Calculated properties

1. Na21Sr2O(CN2)11(NH2) in P1: r2SCAN+rVV10 bulk modulus K 47 GPa
2. Be2Si2C3 in P42/nmc, interstitial hydrogen atom: the study of a defect (r2SCAN, against HSE06's band edges) defect formation energy (DFE) with EF at the center of the band gap, under defect-favoring growth conditions 1.55 eV
3. LiMg3Cu4Sb4 in P-43m, (210) surface: r2SCAN surface energy σ 0.99 J/m^2
4. YHfPd6 in R-3m: r2SCAN formation enthalpy -0.89 eV per atom
5. HgZn3O4(230) slab in Pmn21: r2SCAN surface energy σ 0.88 J/m^2
6. Mg2GeTe4 in I-4: HSE06 calculated smallest direct band-gap energy Eg,dir 1.72 eV
7. LiCu4Cd10Ga5S20 in P2: HSE06 calculated smallest direct band-gap energy Eg,dir 1.46 eV, calculated SOC-corrected band gap 1.46 eV
8. SrYMgTaO6(112) slab in Pc: r2SCAN surface energy σ 1.45 J/m^2
9. PbO in R-3: SCAN volumetric mass density 7.87 g cm⁻³ [observed: PbO (phase not stated): density = 9.3 g/cm³]
10. TaRh6In5(010) slab in Cmmm: RPBE RPBE E_ads(H2, molecular) -0.22 eV
11. BaIr4Al4 in P4/mmm: r2SCAN+rVV10 net magnetic moment μ 0.00 μ_B/atom
12. Al2Ge5O13 in P-1: HSE06 calculated smallest direct band-gap energy Eg,dir 4.32 eV
13. In4SnBi4(130) slab in I4/m: r2SCAN+rVV10 surface energy σ 0.39 J/m^2
14. TlPO3 in P21/c: HSE06 calculated smallest direct band-gap energy Eg,dir 5.45 eV, calculated SOC-corrected band gap 5.14 eV, volumetric mass density 5.16 g cm⁻³, decomposition energy (negative if stable) -115 meV/atom
15. PrFeB4 in Pbam: r2SCAN (remark: 4f moments left out) largest atom-resolved magnetic moment 2.22 μ_B, saturation magnetic polarisation Js 0.36 T, Fermi-level spin polarization magnitude 27 %, FM stabilisation energy against the most favourable competing order 8.5 meV per magnetic atom
16. Ta2Co2AlSb(001) slab in I-42d, ISPIN = 1: r2SCAN+rVV10 (remark: may be polar) surface energy σ 2.94 J/m^2
17. MgZn17P4Se4S8 in P-42m: r2SCAN+rVV10 cell volume per atom 19.7 Å³/atom
18. BeZnP4 in P21/c: r2SCAN net magnetic moment μ 0.00 μ_B/atom
19. K2MgZnAs2 in Ibam: r2SCAN r2SCAN electronic dielectric constant 6.83
20. Ge4V4Re2O25 in P-1: r2SCAN+rVV10 shear modulus 13 GPa, Young's modulus 33 GPa
21. orthorhombic Ca2Si in Pnma: HSE06 calculated smallest direct band-gap energy Eg,dir 0.71 eV [observed: band gap = 0.9 eV (298 K, from conductivity slope or optical absorption edge, not stated which)]
22. D022 HfGa3 in I4/mmm, (112) surface: r2SCAN surface energy σ 1.37 J/m^2
23. Ni2(Se2O7)(SeO4) in Amm2: r2SCAN+U+rVV10 bulk modulus K 56 GPa
24. RaO in F-43m: r2SCAN+rVV10 shear modulus 7 GPa, Young's modulus 20 GPa
25. Mn2SnO6 in P-31m: HSE06 calculated band-gap energy 3.08 eV
26. TiFeSi2 in Pbam, ISPIN = 1: r2SCAN formation enthalpy -0.55 eV per atom
27. Hf5Ge2N4 in P-6m2: r2SCAN volumetric mass density 12.09 g cm⁻³, E_coh per atom 6.76 eV per atom, total density of states (TDOS) at EF 0.288 per eV per atom
28. Tm15Co16Ni17 in F-43m: r2SCAN volumetric mass density 10.67 g cm⁻³, decomposition energy (negative if stable) 31 meV/atom, total density of states (TDOS) at EF 0.63 per eV per atom
29. GeSbS3 in R-3: r2SCAN+rVV10 formation enthalpy -0.29 eV per atom
30. Ba2CaSnTe4 in P2/m, interstitial H: r2SCAN, against HSE06's band edges position of the defect's donor level below E_CBM 1.27 eV, acceptor level above the VBM 0.85 eV, depth ΔE of the deepest defect level from the closer of Ec and Ev 0.85 eV, formation energy of interstitial H⁺ with the Fermi level at the valence band maximum 0.85 eV
31. ZnGaAlO4 in Imma, neutral O vacancy, O-rich: r2SCAN defect formation energy 5.52 eV
32. Li13GaNb14O28(10-11) slab in P-3: r2SCAN (remark: perhaps lowered by a distortion) surface energy σ 1.69 J/m^2